Compound, Symmetry, Theory, Result
ScPdPtAg, Pmmm, DFT-r2SCAN, unscreened plasma energy of free electrons 3.09 eV; least unscreened plasma energy over polarisations 2.79 eV; lowest plasmon 21.12 eV; sunlight absorbed by an opaque piece 41 %; daylight through a 10 nm film 12 %; width of hyperbolic range 0.00 eV
CsClO4 (cesium perchlorate), No. 62, DFT-r2SCAN, hole mass (along b) 32 m_e
Mg5InAl, P4/mmm, DFT-r2SCAN, interband ε2 (0.5 eV) 117; interband ε2 (0.75 eV) 50; interband ε2 (1 eV) 30; interband ε2 (1.25 eV) 36; interband ε2 (1.5 eV) 52; interband ε2 (2 eV) 21
CaCo2P2, I4/mmm, DFT-r2SCAN, elastic constant (C11) 268 GPa; elastic constant (C12) 42.6 GPa; elastic constant (C13) 54.8 GPa; elastic constant (C33) 117 GPa; elastic constant (C44) 100 GPa; elastic constant (C66) 91.9 GPa